First-principles data

rhombohedral Mo2Zr2TiN5 (R-3m, no. 166) by GGA-PBE (remark: doubtful: the k-mesh, or the interpolation on it, may be too coarse) -> density of states within about 0.2 eV of the Fermi level 0.507 states/eV per atom
tetragonal SrTiO3 (P4mm, no. 99), (001)-plane biaxial strain: +1.6% by r²SCAN -> lowest optical phonon at the zone centre (negative if imaginary) -182.6 cm⁻¹
hexagonal Gd3ZrBi5 (P63/mcm, no. 193) by PBE+U -> lattice constant a 9.618 Å, lattice constant c 6.516 Å
Mg3CdZn2O6 (P3m1), +2% biaxial strain in the (0001) plane by SevenNet-l3i5 (machine-learned potential) -> energy relative to the unstrained cell 5.054 meV/atom, mean in-plane stress, positive in tension 2.986 GPa